{"formula": "amorphous SiO2 with 4.1 OH per nm²", "case": "bis(cyclopentadienyl)ruthenium adsorbed on a full inhibitor layer of acetic acid (bound by AcOH + OH* → C2H3O2* + H2O; 3.4 per nm²), 1.45 nm² cell", "xc": "rev-vdW-DF2//r2SCAN+rVV10", "remark": "not checked against measurements; one patch of a glass that a learned potential made; the slab has a lower form", "adsorption energy of the intact molecule, negative when bound [eV]": -0.59}